Calculated properties

According to rev-vdW-DF2, CoCu in R-3m has a magnetic moment of 0.76 μB per atom.

According to r²SCAN, Y2FeO4 in Pbca has a magnetic moment of 0.00 μB per atom.